Computed values

barium bismuthate (Pm-3m), external pressure of 3 GPa by GGA-PBEsol (remark: doubtful: the cells may differ in a second way, such as a distortion that only some of them made, so their differences needn't come from the stated change) => DOS within ~0.4 eV of E_F 0.143 states/eV per atom
MnGaGe (P4/nmm), spins ferromagnetic by GGA-PBEsol => DOS within ~0.4 eV of E_F 0.582 states/eV per atom, spin polarization around the Fermi energy -41.61 %, largest single-site spin moment (m_max) 1.704 Bohr magnetons; vs measured: MnGaGe (Cu2Sb type, P4/nmm): ordered moment 1.66 μB (for Mn, M(I) site)
Ir12Co2Ni (I4/m), -0.8% (001) biaxial strain by rMS-RPBEl => DOS within ~0.4 eV of E_F 0.976 states/eV per atom, spin polarization around the Fermi energy -1.15 %, largest single-site spin moment (m_max) 1.646 Bohr magnetons
PdSnTeSe3 (P21), +1% uniaxial strain along [010] by GGA-PBEsol => DOS within ~0.4 eV of E_F 0.333 states/eV per atom, ΔE vs. the undeformed cell 0.390 meV per atom, longitudinal stress in uniaxial tension (+) or compression (−) 0.241 GPa
TaNb5C6 (R32) by DFT-LDA => DOS within ~0.4 eV of E_F 0.432 states/eV per atom
VGa2 (Fddd) by GGA-PBEsol => DOS within ~0.4 eV of E_F 0.782 states/eV per atom
Sn2Ta2SSe7 (P3m1), -1.6% (0001) biaxial strain by HSE06+D3(BJ) => DOS within ~0.4 eV of E_F 0.248 states/eV per atom
Fe3Pt2Pd (P4/mmm), 120-degree spiral spin configuration by r2SCAN meta-GGA => DOS within ~0.4 eV of E_F 1.018 states/eV per atom, largest single-site spin moment (m_max) 3.259 Bohr magnetons, energy referenced to the calculation started from parallel spins 275.0 meV per Fe atom
Ti3ReSe8 (P-3m1) by DFT-LDA => DOS within ~0.4 eV of E_F 0.625 states/eV per atom, spin polarization around the Fermi energy 7.63 %, largest single-site spin moment (m_max) 0.443 Bohr magnetons
La2Cu2O5 (Pbam) by HSE06 hybrid DFT => DOS within ~0.4 eV of E_F 0.175 states/eV per atom
ZrNbPt12Sb2 (I4/mmm) by GGA-PBEsol => DOS within ~0.4 eV of E_F 0.626 states/eV per atom, shear modulus (VRH average) 63.41 GPa, Hill Young's modulus E_H 174.3 GPa, elastic stiffness c11 291.9 GPa, elastic stiffness c12 196.5 GPa, elastic stiffness c13 195.6 GPa
Fe5Pt6Ni (Cmmm) by r2SCAN meta-GGA => DOS within ~0.4 eV of E_F 0.607 states/eV per atom, spin polarization around the Fermi energy -56.12 %, largest single-site spin moment (m_max) 3.396 Bohr magnetons